crystal & space group & case & functional & remark & volume per atom [Å³ per atom] \\
\hline
AlB5N6 & R32 & -1.6% [11-20] uniaxial strain & GFN1-xTB (tight binding) & doubtful: it relaxed to a cell whose proportions differ from the given one's by over 8% & 10.4 \\